amorphous InGaZnO4 with a low mass density of 5.53 g cm⁻³, H atom (neighbours Ga at 1.66 Å (which has 3 O), Zn at 1.83 Å (3 O); nearest O at 2.65 and 2.75 Å) at an O vacancy holding one H (charge 0; as H on metal; the missing O was bonded to 1 In, 1 Ga and 1 Zn; nearest metals Ga at 1.7 Å, Zn at 2.2 Å, In at 2.6 Å, Zn at 3.1 Å and Zn at 3.5 Å) | r2SCAN meta-GGA (remark: a learned potential made the glass; this form is never the stable one in HSE06) | net s spin on the atom (in its PAW sphere): 0.006 electrons